DFT-PBEsol gives Rh2CuGa (Fm-3m) a resistivity at 300 K of 8.0 μΩ cm. revTPSS predicts that t-hafnia (under biaxial strain of +1.2% in the (100) plane) has an energy relative to the unstrained cell of 2.678 meV/atom and a mean in-plane stress, positive in tension of 3.452 GPa. r2SCAN+D3(BJ) gives InTaO₄ (indium tantalate) (I4₁/a) (remark: doubtful: it includes the strain energy of another functional's geometry) a formation energy of -2.56 eV per atom. PBEsol+D4 predicts that BrCl (bromine chloride) (Cmcm) (under biaxial strain of -0.5% in the (100) plane) (remark: doubtful: it relaxed to a cell whose proportions differ from the given one's by over 8%) has an energy relative to the unstrained cell of 0.151 meV/atom and a mean in-plane stress, positive in tension of -0.161 GPa.